Calculations on Sc substituting for Al at the Σ3 (112)[1-10] symmetric tilt grain boundary in L12 Al3Sc (substituting for Al 0.9 Å from the boundary plane, one antisite atom per 1.64 nm²) with r²SCAN (remark: not checked against measurements) yield an E_seg relative to a substitutional site in bulk Al3Sc (negative if bound) of -0.87 eV.